{"formula": "Ti2GeSi3", "sg": "Pmmn, orthorhombic", "xc": "DFT-r2SCAN", "density [g/cm^3]": 4.77, "decomposition energy (negative if stable) [meV/atom]": 38, "energy of cohesion [eV per atom]": 5.04, "DOS at EF [per eV per atom]": 0.22}
{"formula": "Sr16Ca7AlW7SbO48", "sg": "P1, triclinic", "xc": "r2SCANh", "theoretical band gap [eV]": 4.20}
{"formula": "Na2Cd", "sg": "P63/mmc", "case": "(20-23) surface", "xc": "r2SCAN+rVV10", "work function [eV]": 2.85}
{"formula": "Ti2Al2N", "sg": "P-3m1, trigonal", "xc": "DFT-PBEsol", "density [g/cm^3]": 4.02, "decomposition energy (negative if stable) [meV/atom]": 103, "DOS at EF [per eV per atom]": 0.69}
{"formula": "La4Zn2TaVO12", "sg": "P-1, triclinic", "xc": "r2SCAN+U", "B0 [GPa]": 159}
{"formula": "Rb2BaMo2O8", "sg": "R-3m, rhombohedral", "case": "(0001)-oriented surface", "xc": "DD-RSH-CAM, as a correction to r2SCAN+rVV10", "remark": "the crystal distorts in a learned potential", "depth of the valence band maximum below the vacuum level from DD-RSH-CAM [eV]": 7.73, "EA (DD-RSH-CAM) [eV]": -0.49}
{"formula": "Li6Rh4Pt8Ge3Si3", "sg": "P4/mmm, tetragonal", "case": "(001)-oriented surface", "xc": "RPBE", "RPBE ΔE_ads(*O) [eV]": 0.54, "*CO adsorption energy ΔE from RPBE [eV]": -0.47, "ΔE_O* − ΔE_CO* from RPBE [eV]": 1.01}
{"formula": "PtZnAl4As4", "sg": "I-4, tetragonal", "xc": "DFT-r2SCAN", "volume per atom [Å3/atom]": 22.5}